| crystal | symmetry | system | theory | conduction band minimum below the vacuum level [eV] |
|---|---|---|---|---|
| InSnBr3 | R-3 | (11-20) surface, 7.8 Å film | PBEsol | 3.58 |
| NaO2Cl | C2/c | (100) surface, 5.8 Å film | r²SCAN+rVV10 | 2.04 |